## Ir (space group No. 166)
DFT-r2SCAN results
width of the hyperbolic region: 0.00 eV
average interband ε₂ between 800 and 2500 nm: 47

## CaLaPt8Ga2 (space group No. 191)
DFT-r2SCAN results
width of the hyperbolic region: 0.00 eV
average interband ε₂ between 800 and 2500 nm: 42

## Ca3Zn2In4 (space group No. 12)
DFT-r2SCAN results
width of the hyperbolic region: 0.00 eV
average interband ε₂ between 800 and 2500 nm: 27

## Ca3MgZn3 (space group No. 11)
DFT-r2SCAN results
width of the hyperbolic region: 0.00 eV
average interband ε₂ between 800 and 2500 nm: 36

## Ca2Ni2Zn15 (space group No. 166)
DFT-r2SCAN results
width of the hyperbolic region: 0.00 eV
average interband ε₂ between 800 and 2500 nm: 64

## La4Ir2Br (space group R-3m)
r²SCAN+rVV10 results
width of the hyperbolic region: 0.00 eV
average interband ε₂ between 800 and 2500 nm: 25

## Ba2MgPt3Sn4 (space group No. 115)
DFT-r2SCAN results
width of the hyperbolic region: 0.00 eV
average interband ε₂ between 800 and 2500 nm: 26

## AcPd2Al3 (space group P6/mmm)
DFT-r2SCAN results
width of the hyperbolic region: 0.00 eV
average interband ε₂ between 800 and 2500 nm: 18

## La2AgAu (space group Pmn21)
DFT-r2SCAN results
width of the hyperbolic region: 0.00 eV
average interband ε₂ between 800 and 2500 nm: 44

## Zr5Ta (space group No. 8)
DFT-r2SCAN results
width of the hyperbolic region: 0.00 eV
average interband ε₂ between 800 and 2500 nm: 57

## HfCo4Al8 (space group No. 139)
DFT-r2SCAN results
width of the hyperbolic region: 0.00 eV
average interband ε₂ between 800 and 2500 nm: 46

## MgScHfS4 (space group No. 74)
DFT-r2SCAN results
width of the hyperbolic region: 0.17 eV
average interband ε₂ between 800 and 2500 nm: 1.7

## Ni8Ga2Sb (space group C2/m)
DFT-r2SCAN results
width of the hyperbolic region: 0.00 eV
average interband ε₂ between 800 and 2500 nm: 38

## SrNb3S6 (space group No. 193)
DFT-r2SCAN results
width of the hyperbolic region: 0.36 eV
average interband ε₂ between 800 and 2500 nm: 0.02

## Ta4AlSiC2 (space group No. 187)
DFT-r2SCAN results
width of the hyperbolic region: 0.15 eV
average interband ε₂ between 800 and 2500 nm: 33

## YPd7Te2 (space group No. 139)
DFT-r2SCAN results
width of the hyperbolic region: 0.00 eV
average interband ε₂ between 800 and 2500 nm: 25

## La2Pd3Zn6 (space group No. 189)
DFT-r2SCAN results
width of the hyperbolic region: 0.00 eV
average interband ε₂ between 800 and 2500 nm: 47

## HfGa (space group No. 141)
DFT-r2SCAN results
width of the hyperbolic region: 0.00 eV
average interband ε₂ between 800 and 2500 nm: 29

## La2MgBi5 (space group No. 65)
r²SCAN+rVV10 results
width of the hyperbolic region: 0.00 eV
average interband ε₂ between 800 and 2500 nm: 45

## CaYAu4Zn2 (space group No. 123)
DFT-r2SCAN results
width of the hyperbolic region: 0.00 eV
average interband ε₂ between 800 and 2500 nm: 42

## Pr3Ni4Ge4 (space group No. 71)
DFT-r2SCAN results
width of the hyperbolic region: 0.00 eV
average interband ε₂ between 800 and 2500 nm: 40

## Ba2MgCu3Sn4 (space group No. 115)
DFT-r2SCAN results
width of the hyperbolic region: 0.00 eV
average interband ε₂ between 800 and 2500 nm: 23

## In3Bi2 (space group No. 15)
r²SCAN+rVV10 results
width of the hyperbolic region: 0.00 eV
average interband ε₂ between 800 and 2500 nm: 55

## gamma-Ga
DFT-r2SCAN results
width of the hyperbolic region: 0.00 eV
average interband ε₂ between 800 and 2500 nm: 124

## omega-phase Nb
DFT-r2SCAN results
width of the hyperbolic region: 0.00 eV
average interband ε₂ between 800 and 2500 nm: 52

## NiPd3Sn2 (space group Ibam)
DFT-r2SCAN results
width of the hyperbolic region: 0.00 eV
average interband ε₂ between 800 and 2500 nm: 52

## Ni2SbTe (space group No. 57)
DFT-r2SCAN results
width of the hyperbolic region: 0.00 eV
average interband ε₂ between 800 and 2500 nm: 52

## CaIrPtGa2 (space group No. 129)
DFT-r2SCAN results
width of the hyperbolic region: 0.00 eV
average interband ε₂ between 800 and 2500 nm: 35

## Y2Ga9Sn (space group No. 123)
DFT-r2SCAN results
width of the hyperbolic region: 0.00 eV
average interband ε₂ between 800 and 2500 nm: 91

## Y4GePSe2 (space group No. 10)
DFT-r2SCAN results
width of the hyperbolic region: 0.00 eV
average interband ε₂ between 800 and 2500 nm: 2.1

## La2Ni4In5 (space group No. 69)
DFT-r2SCAN results
width of the hyperbolic region: 0.00 eV
average interband ε₂ between 800 and 2500 nm: 42

## Zr6NiSe2 (space group P-62m)
DFT-r2SCAN results
width of the hyperbolic region: 0.00 eV
average interband ε₂ between 800 and 2500 nm: 41